Calculated properties

According to rev-vdW-DF2, an ordered monolayer of the phosphonic acid C12H27O3P (R-PO(OH)2 → RPO3* + H2, R = dodecyl) on bare (0001)-oriented cobalt surface (3.17 molecules per nm², 1 per cell) (remark: not checked against measurements; uncertain by about 0.2 μB) has a Δμ_spin of the ferromagnetic slab (coated − uncoated) of 0.1 μB per molecule.